Calculated properties

* Si–Ge bond cleavage in SiH$_3$-GeH$_3$ (a cluster model of SiGe) by HF together with H$_3$O⁺ in aqueous solution, 3 further explicit waters, etchant at 1 mol/L, its parts already together, direct path with no adduct: ωB97M-V/SMD//B3LYP-D4 (remark: this method missed its lab check; the change with temperature is unreliable; ωB97M-V's barriers for Ge and SiGe are far above those from measured etch rates) activation free energy at 80 °C (largest rise from the reactants or any earlier minimum) 127.3 kJ/mol, base-10 logarithm of the per-bond Eyring rate in s⁻¹ at 80 °C and a pre-associated etchant concentration of 1 mol L⁻¹ -6.0
* NH$_2$O⁻-induced Si–H bond rupture in SiH$_2$(SiH$_3$)-H (a molecular model of silicon) in aqueous media, 3 further explicit waters, etchant at 1 mol/L, associative path: ωB97M-V/SMD//B3LYP-D4 (remark: this method missed its lab check; the change with temperature is unreliable) activation free energy at 80 °C (largest rise from the reactants or any earlier minimum) 76.6 kJ/mol, lg(k/s⁻¹) per bond from Eyring theory at 80 °C and c(etchant) = 1 mol/L 1.5
* the aqueous cleavage of the Si-O bond of Si(CH3)F2-OSiH3 (a cluster model of a low-k organosilicate) by HF2⁻, 3 further explicit waters, etchant at 1 mol/L, associative path: ωB97M-V/SMD//B3LYP-D4 (remark: this method missed its lab check; the change with temperature is unreliable; the vibrations don't confirm a saddle) activation free energy at 80 °C (largest rise from the reactants or any earlier minimum) 59.1 kJ/mol, lg(k/s⁻¹) per bond from Eyring theory at 80 °C and c(etchant) = 1 mol/L 4.1
* aqueous-phase reaction SiH$_3$-SiH$_3$ + NH$_2$O⁻ (Si–Si cleavage, Si cluster model), 3 further explicit waters, etchant at 1 mol/L, associative path: ωB97M-V/SMD//B3LYP-D4 (remark: this method missed its lab check; the change with temperature is unreliable) activation free energy at 80 °C (largest rise from the reactants or any earlier minimum) 47.0 kJ/mol, lg(k/s⁻¹) per bond from Eyring theory at 80 °C and c(etchant) = 1 mol/L 5.9